First-principles data

1. P42/mnm TaO2(100) on top of Pnma SnS(100): r2SCAN+rVV10 with HSE06 band edges (remark: this method failed a lab check: a barrier's change between two metals on one substrate) n-type SBH 1.09 eV, p-type SBH 0.137 eV
2. P63/mmc Ti3AlC2(0001) on Fm-3m SrS(100): r2SCAN+rVV10 with HSE06 band edges (remark: this method failed a lab check: a barrier's change between two metals on one substrate) n-type SBH 0.0456 eV, p-type SBH 3.37 eV
3. Sc/Si(111) interface: r2SCAN with HSE06 band edges n-type SBH 0.184 eV, p-type SBH 0.935 eV [experiment: Sc on Si: Schottky barrier for electrons = 0.3 eV (lightly doped n-type, diode saturation current); Sc on Si (amorphous, a-Si:H): Schottky barrier for holes = 0.97 eV (film, hydrogenated amorphous Si, p-type, no intentional insulating layer, dark I-V)]
4. Pnma SrNbO3(010) on top of Fm-3m CaS(100): r2SCAN+rVV10 with HSE06 band edges (remark: this method failed a lab check: a barrier's change between two metals on one substrate) n-type SBH 0.696 eV, p-type SBH 2.70 eV
5. Ni(001) on Al2O3(11−20) (corundum structure): r2SCAN+rVV10 with HSE06 band edges n-type SBH 3.43 eV [experiment: Ni on Al2O3: Schottky barrier for electrons = 3.5 eV (approximate, MOCVD film on GaN, reverse bias -1 V, thermal I-V activation energy)]
6. Pt(001) on ZrO2(210) (polar orthorhombic hafnia structure): r2SCAN+rVV10 with HSE06 band edges n-type SBH 2.73 eV
7. Pm-3m CuAu3(110) on top of Fm-3m CaO(100): r2SCAN+rVV10 with HSE06 band edges (remark: this method failed a lab check: a barrier's change between two metals on one substrate) n-type SBH 2.60 eV, p-type SBH 2.71 eV
8. Au(100)/PtSe2 monolayer junction: r2SCAN+rVV10 with HSE06 band edges (remark: this method failed a lab check: a barrier's change between two contacts, against spectra) n-type SBH 0.890 eV, p-type SBH 0.851 eV
9. I4/mmm MoSi2(001) on Fm-3m MgO(100): r2SCAN+rVV10 with HSE06 band edges (remark: this method failed a lab check: a barrier's change between two metals on one substrate) n-type SBH 3.45 eV, p-type SBH 3.24 eV
10. Re(0001)–rutile-structured GeO2(110) interface: r2SCAN+rVV10 with HSE06 band edges n-type SBH 1.15 eV
11. V/BeTe(001) interface: r2SCAN with HSE06 band edges (remark: this method failed a lab check: a barrier's change between two contacts on one III–V crystal; this method failed a lab check: a barrier's change between two nitrides or other such compounds on Si or Ge) n-type SBH 2.11 eV, p-type SBH 0.302 eV
12. Ca2N/WSi2N4 monolayer junction: r2SCAN+rVV10 with HSE06 band edges (remark: this method failed a lab check: a barrier's change between two contacts, against spectra) n-type SBH -0.0536 eV, p-type SBH 2.75 eV
13. Fm-3m ScSb(100) on top of Fm-3m NaBr(100): r2SCAN+rVV10 with HSE06 band edges (remark: this method failed a lab check: a barrier's change between two metals on one substrate) n-type SBH 1.23 eV, p-type SBH 4.11 eV
14. V(110)–LiYF4(112) interface: r2SCAN+rVV10 with HSE06 band edges n-type SBH 3.64 eV
15. Fm-3m Pt(100) on P4/nmm BiOBr(001): r2SCAN+rVV10 with HSE06 band edges (remark: this method failed a lab check: a barrier's change between two metals on one substrate) n-type SBH -0.291 eV, p-type SBH 3.09 eV
16. Pm-3m Ti3InN(100) on Fm-3m LiI(100): r2SCAN+rVV10 with HSE06 band edges (remark: this method failed a lab check: a barrier's change between two metals on one substrate) n-type SBH 1.83 eV, p-type SBH 3.13 eV